Mg2SnSiN4 (I-42m) was studied in HSE, where its calculated E_g^dir equals 3.181 eV. Within HSE, NaAgYInI6 (R3) (-2% biaxial strain parallel to (0001)) is found to have a calculated E_g^dir of 3.339 eV, an energy relative to the unstrained structure of 2.200 meV per atom and a mean biaxial stress (tension positive) of -0.431 GPa. Within HSE, BaP3 (C2/m) (+3% biaxial strain parallel to (100)) is found to have a calculated E_g^dir of 1.335 eV. Ga3AlSb2P2 (Cmm2) was studied in HISS, where its calculated E_g^dir equals 1.240 eV. PdTeO3 (P21/m) was studied in r2SCAN+rVV10, where its calculated E_g^dir equals 1.110 eV. Within DD-r2SCANH, Sr3STe2 (I4/mmm) is found to have a calculated E_g^dir of 3.236 eV. Pb2Sn2S3Te (Amm2) was studied in HSE, where its calculated E_g^dir equals 1.023 eV. ordered Hg0.6Zn0.4S (R3m) was studied in HISS+SOC, where its calculated E_g^dir equals 1.385 eV. Within DD-r2SCANH, Rb4HClBr2 (P2/m) (uniaxial strain ∥ [001]: -2%) is found to have a calculated E_g^dir of 6.671 eV. Within WC, MgCdZn2O4 (R3m) is found to have a calculated E_g^dir of 0.534 eV. MgZn2F6 (P-31m) (at 4 GPa) was studied in DD-RSH-CAM, where its calculated E_g^dir equals 12.30 eV. Fr2CsBiH2F4 (I4/mmm) was studied in r2SCAN+D3(BJ), where its calculated E_g^dir equals 2.662 eV. K2GeBr4 (C2/m) (+1% biaxial strain in the (001) plane, other dimensions held) was studied in HSE, where its calculated E_g^dir equals 3.354 eV. ScPO4 (scandium(III) phosphate) (P21/c) was studied in HSE, where its calculated E_g^dir equals 5.105 eV and its harmonic mean of the directional hole effective masses equals 1.161 m_e. CaZnHf2O6 (Imm2) was studied in DD-PBE0, where its calculated E_g^dir equals 5.561 eV. CuAlCOCl4 (P-1) was studied in HSE06+D3(BJ) (remark: doubtful: the cell may not be fully relaxed), where its calculated E_g^dir equals 5.536 eV.